DFT results

niobium palladium silicide (NbPdSi) (Pnma, #62), platinum incorporated on the palladium sublattice, substitution level 1/8 | GGA-PBEsol | average DOS within approximately ±0.4 eV of the Fermi level 0.566 states/eV per atom
intermetallic Y3Rh2NiIn3 (P31m, #157) | HSE12 | average DOS within approximately ±0.4 eV of the Fermi level 0.469 states/eV per atom